Calculated properties

orthorhombic CaB₂S₄ [#66] was studied in r2SCAN+rVV10, where its calculated bandgap equals 2.4 eV.